DFT results

HSE run on ordered NiIr2Ga0.5Al0.5 [P4/mmm, No. 123] finished: net moment = 0.53 μB per atom
PBEsol+D3(BJ) run on Ge2N2O [Imm2], +2% biaxial strain in the (100) plane, other dimensions held finished: calculated smallest direct gap = 2.740 eV